We ran r²SCAN+U and HSE06 on monoclinic CaCrLaO₆Sn [Pc] and found that its second-order elastic constant C46 is 1.4 GPa.
When rhombohedral BiMg₂O₆Sb [R3] is calculated with r2SCAN, the second-order elastic constant C11 is 252 GPa, the second-order elastic constant C12 is 107 GPa, the second-order elastic constant C13 is 81.3 GPa, the second-order elastic constant C33 is 193 GPa, the second-order elastic constant C44 is 69.0 GPa and the second-order elastic constant C14 is 5.4 GPa.
We ran r²SCAN+rVV10 and r²SCAN on tetragonal AgAl₃As₂Te₂ [P4̄m2] and found that its second-order elastic constant C11 is 108 GPa, its second-order elastic constant C12 is 28.3 GPa, its second-order elastic constant C13 is 49.2 GPa, its second-order elastic constant C33 is 90.0 GPa, its second-order elastic constant C44 is 25.9 GPa and its second-order elastic constant C66 is 17.4 GPa.
We ran r2SCAN on orthorhombic ordered Hg₀.₅Zn₀.₅S [Pmn2₁] and found that its second-order elastic constant C44 is 19.7 GPa, its second-order elastic constant C55 is 18.3 GPa and its second-order elastic constant C66 is 23.2 GPa.
When monoclinic CdCu₂GeS₂Se₂ [C2] is calculated with r2SCAN, the second-order elastic constant C46 is -0.9 GPa.
When wurtzite-stannite CdCu₂Se₄Si is calculated with r2SCAN, the second-order elastic constant C44 is 21.4 GPa, the second-order elastic constant C55 is 22.7 GPa and the second-order elastic constant C66 is 24.3 GPa.
We ran r2SCAN on monoclinic Bi₄La₂O₉ [C2] and found that its second-order elastic constant C44 is 24.8 GPa, its second-order elastic constant C55 is 36.8 GPa, its second-order elastic constant C66 is 29.5 GPa, its second-order elastic constant C15 is -14.2 GPa, its second-order elastic constant C25 is -7.3 GPa and its second-order elastic constant C35 is -21.3 GPa.
We ran r2SCAN on monoclinic AsO₄Zr [Cm] and found that its second-order elastic constant C44 is 35.4 GPa, its second-order elastic constant C55 is 28.7 GPa, its second-order elastic constant C66 is 45.6 GPa, its second-order elastic constant C15 is -3.4 GPa, its second-order elastic constant C25 is -13.2 GPa and its second-order elastic constant C35 is -24.5 GPa.
When rhombohedral Al₂MnO₆Ti [R3] is calculated with r²SCAN+U and HSE06, the second-order elastic constant C11 is 399 GPa, the second-order elastic constant C12 is 179 GPa, the second-order elastic constant C13 is 113 GPa, the second-order elastic constant C33 is 333 GPa, the second-order elastic constant C44 is 94.4 GPa and the second-order elastic constant C14 is 20.7 GPa.
When trigonal BaGeO₆Te [P312] is calculated with r2SCAN, the second-order elastic constant C11 is 233 GPa, the second-order elastic constant C12 is 99.8 GPa, the second-order elastic constant C13 is 54.1 GPa, the second-order elastic constant C33 is 133 GPa, the second-order elastic constant C44 is 38.4 GPa and the second-order elastic constant C15 is -18.7 GPa.
When tetragonal tungsten oxytetrafluoride (WOF₄) [I4] is calculated with r²SCAN+rVV10 and r²SCAN, the second-order elastic constant C11 is 26.8 GPa, the second-order elastic constant C12 is 13.3 GPa, the second-order elastic constant C13 is 11.6 GPa, the second-order elastic constant C33 is 128 GPa, the second-order elastic constant C44 is 19.7 GPa and the second-order elastic constant C66 is 18.1 GPa.
When Sn2P2S6 [Pc] is calculated with r2SCAN, the second-order elastic constant C44 is 13.0 GPa, the second-order elastic constant C55 is 12.0 GPa, the second-order elastic constant C66 is 10.5 GPa, the second-order elastic constant C15 is 2.6 GPa, the second-order elastic constant C25 is 1.6 GPa and the second-order elastic constant C35 is 6.1 GPa.